First-principles data

According to HSE, the (10-10) surface plane of C14 Cr2Ti (P6_3/mmc) (thickness t = 4.2 Å) (remark: doubtful: it includes the strain energy of another functional's geometry) has a surface energy γ of 3.11 J m⁻².

According to GGA-PBEsol, trigonal Al2ZnAu2La (P-3m1) has a bulk modulus K of 97 GPa.

At the GGA-PBEsol level, the (110) surface plane of tetragonal Ni2PdFe2Mn (P4mm) (thickness t = 3.7 Å) shows a mean NN distance of 2.422 angstrom, a film thickness measured between the outermost atomic centers of 2.083 angstrom and a minimum nearest-neighbour distance of 2.349 angstrom.

According to DFT-LDA, Ta replacing Zr (TaZr) (site 2 of 4) in trigonal ordered ZrS1.75Se0.25 (P3m1) (on 1 of 12 sublattice sites) (remark: doubtful) has a calculated max. energy gap near EF of 0.384 eV.

At the r²SCAN level, P replacing Se (PSe) in tetragonal Zn2Pd8Se (P4/mmm) (on 1 of 4 sublattice sites) shows a substitution energy E_sub of -1.03 eV.

According to r²SCAN+rVV10, triclinic Hf3Ba3As2P4 (P-1) has a volume of 24.9 Å³ per atom.

According to HSE, the neutral S vacancy (VS) (next to 1 Cd, 2 Mg and 1 Zn) in monoclinic ZnCdMgS3 (Cm) (36-atom supercell, referenced to the pure elements) (remark: doubtful: it includes the strain energy of another functional's geometry) has an energy of formation of 3.71 eV.

According to vdW-DF-C09, the (110) surface plane of tetragonal ordered Cs0.2Rb0.8Br (I4/mmm) (thickness t = 13.9 Å) has an E_vac − E_CBM of 1.20 eV.

According to r²SCAN, a neutral Ru vacancy (next to 6 Al and 2 Ti) in TiRu6Al5 (I4/mmm) (24-atom cell, from the pure elements) has an energy of formation of 1.71 eV.

At the r²SCAN+SOC level, monoclinic Ga2Cu4LaCa2 (C2/m) (remark: doubtful: it includes the strain energy of another functional's geometry) shows a formation enthalpy of -0.32 eV atom⁻¹.

At the r²SCAN+SOC level, W replacing Hf (WHf) in tetragonal Ni2HfSi2 (I4/mmm) (on 1 of 9 sublattice sites) shows a D(E) averaged from about 0.4 eV below to about 0.4 eV above EF of 0.504 states/eV per atom.

According to HSE, the (100) surface plane of monoclinic AlGa2As3 (C2) (thickness t = 12.0 Å) has a calculated min. direct gap of 1.622 eV.

At the HSEsol level, monoclinic TiSTe (P2/m) shows a D(E) averaged from about 0.4 eV below to about 0.4 eV above EF of 0.205 states/eV per atom.

At the rev-vdW-DF2 level, trigonal Sn2GeBr6 (P-31m) shows an isotropic shear modulus μ (Hill approximation) of 7.67 GPa, a Hill Young's modulus EH of 19.92 GPa, an elastic stiffness coefficient c11 of 34.86 GPa, an elastic stiffness coefficient c12 of 12.36 GPa, an elastic stiffness coefficient c13 of 10.07 GPa and an elastic stiffness coefficient c33 of 20.03 GPa.

According to r²SCAN+D3(BJ)-ATM, the (110) surface of Ti4RuAg (P4/mmm) (8.5 Å film) has a surface energy γ of 2.37 J m⁻².

According to HSE, monoclinic ordered Ba2CdAs0.5P1.5 (Cm) has a ρ of 5.016 g/cm³, a mean NN distance of 2.929 angstrom, a lattice parameter along the a axis of 14.96 angstrom, a unit cell dimension b of 6.590 angstrom, a cell length c of 7.162 angstrom and a conventional unit cell angle β of 118.0 degrees.

According to HSE, Ga replacing Sn (GaSn) in trigonal SnRhLa (P31m) (on 1 of 9 sublattice sites) has a D(E) averaged from about 0.4 eV below to about 0.4 eV above EF of 0.494 states/eV per atom.

At the HSE level, Bi substituting for Sb (13-fold site) in Ti2Fe3Sb2 (R3m) (1 in 8) shows a calculated max. energy gap near EF of 1.686 eV and a calculated E_gap (HOMO-LUMO) of 1.686 eV.

According to r²SCAN, Pb substituting for Ta in L12 TaRh3 (Pm-3m) (1 in 8) has a lattice parameter along the a axis of 3.879 angstrom, an average distance from the impurity site to the 12 nearest atoms of 2.806 angstrom and a relative change in mean atomic volume of 1.182 %.

At the EV93 level, the (101) surface plane of tetragonal GaAuSe2 (P4_2/m) (thickness t = 8.8 Å) shows an E_vac − E_CBM of 3.29 eV.

At the DFT-LDA level, the (100) surface plane of tetragonal AlPt7Ge2 (I4/mmm) (thickness t = 4.0 Å) (remark: doubtful: it includes the strain energy of another functional's geometry) shows a surface energy γ of 2.19 J m⁻².

At the r²SCAN level, Pb substituting for Cu (6-fold site) in CaCu4P2 (R-3m) (1 in 16) shows a lattice parameter along the a axis of 4.066 angstrom, a cell length c of 22.91 angstrom, an average distance from the impurity site to the 6 nearest atoms of 2.747 angstrom and a relative change in mean atomic volume of 6.173 %.

At the HSE level, Ti3AuC (Pm-3m) shows a D(E) averaged from about 0.4 eV below to about 0.4 eV above EF of 0.320 states/eV per atom.

At the r²SCAN level, the (110) surface plane of orthorhombic NiCoGe (Pmc2_1) (thickness t = 10.0 Å) shows a D(E) averaged from about 0.2 eV below to about 0.2 eV above EF of 0.548 states/eV per atom, a spin polarisation of the electronic states near the Fermi level of -28.97 % and a maximum local spin moment of 1.840 μB.

According to TM, orthorhombic InLa2 (Pnma) (remark: doubtful: it includes the strain energy of another functional's geometry) has a formation enthalpy of -0.41 eV atom⁻¹.

According to HSE06+D3(BJ), a nanosheet of tetragonal Nb2Te (P4/nmm) (2-layer stack) has a calculated bandgap energy of 0.00 eV.

At the MS0 level, the (11-20) surface of Y2N (R-3m) (8.7 Å film) shows a D(E) averaged from about 0.2 eV below to about 0.2 eV above EF of 0.897 states/eV per atom.

At the WC level, the (0001) surface plane of hexagonal close-packed Ba (thickness t = 14.2 Å) (remark: doubtful: it includes the strain energy of another functional's geometry) shows a surface energy γ of 0.33 J m⁻².

At the SOGGA level, monoclinic Pt3Co5Ge4 (Pm) shows a D(E) averaged from about 0.4 eV below to about 0.4 eV above EF of 0.839 states/eV per atom, a spin polarisation of the electronic states near the Fermi level of -37.87 % and a maximum local spin moment of 1.168 μB.

According to r²SCAN, the (110) surface plane of tetragonal Ga2CoIr (P4/mmm) (thickness t = 4.2 Å) has a D(E) averaged from about 0.2 eV below to about 0.2 eV above EF of 0.509 states/eV per atom, a spin polarisation of the electronic states near the Fermi level of -5.64 % and a maximum local spin moment of 1.657 μB.

According to GGA-PBEsol, the (11-20) surface plane of rhombohedral Nb2Ti2C3N (R-3m) (thickness t = 6.2 Å) has a D(E) averaged from about 0.2 eV below to about 0.2 eV above EF of 0.440 states/eV per atom.

At the HSE level, Au replacing In (AuIn) in chalcopyrite InAgTe2 (on 1 of 8 sublattice sites) (remark: doubtful: it includes the strain energy of another functional's geometry) shows a substitution energy E_sub of 2.18 eV.